Within r2SCAN+U, Al$_3$CrO$_6$ (space group #7) (600 K) is found to have a median mean free path of heat carriers of 30 nm, a median v$_g$ (heat carriers) of 5.6 km/s and a κ-weighted median phonon relaxation time of 3.9 ps.